r2SCAN+SOC gives a Pb atom occupying a Ti lattice site (PbTi) (site 3 of 3) in N7Ti5Zr2 in R-3m, No. 166 (x_Pb = 6.67%) a density of electronic states g(E) within roughly 0.4 eV on either side of the Fermi level of 0.410 states/eV per atom.
DFT-PBEsol predicts that a Zn atom occupying a Mg lattice site (ZnMg) in LaMgSn2 in I-42m, No. 121 (1 of 8 replaced) has a density of electronic states g(E) within roughly 0.4 eV on either side of the Fermi level of 0.337 states/eV per atom.
r2SCAN+SOC predicts that the (0 0 1) facet of Mo4Ta2TiW2 in C2/m, No. 12 (13.4 Å slab) has a density of electronic states g(E) within roughly 0.2 eV on either side of the Fermi level of 0.646 states/eV per atom.
DFT-PBEsol gives Ru2Sn3Ti3 in P-62m, No. 189 a cell volume per atom of 17 Å3/atom.